Computed values

When the Ti-terminated NaCl-type TiN(111)/fcc Cu(111) heterostructure (listed from the bottom up, matched at 9:13 surface cells, strained by up to 0.8%, each crystal's close-packed rows turned from the last one's by 14°) is calculated with r2SCAN (remark: an idealized interface), the interlayer spacing (between the lower TiN and the upper Cu) is 2.24 Å, the d_min(N–Cu) across the lower TiN/upper Cu interface is 3.33 Å and the d_min(Ti–Cu) across the lower TiN/upper Cu interface is 2.45 Å.
We ran r2SCAN on the CsCl-type RhAl(110) / 4 atomic planes of rock-salt TiN(001) / CsCl-type RhAl(110) junction (listed from the bottom up, matched at 7:10:7 surface cells, strained by up to 1%, each crystal's close-packed rows turned from the last one's by 9° then 9°) (remark: an idealized interface) and found that its TiN/RhAl interfacial spacing (RhAl on top) is 2.52 Å, its shortest N-Al contact at the top RhAl-on-TiN interface is 2.11 Å, its shortest N-Rh contact at the top RhAl-on-TiN interface is 2.24 Å, its shortest Ti-Al contact at the top RhAl-on-TiN interface is 2.86 Å and its shortest Ti-Rh contact at the top RhAl-on-TiN interface is 2.45 Å.